First-principles data

[r²SCAN] Ag2CdGeSSe3 (No. 1): ΔE_f = -0.38 eV/atom
[DFT-LDA] KTlBa2Br6 (No. 146): electron effective mass = 1.18 m_e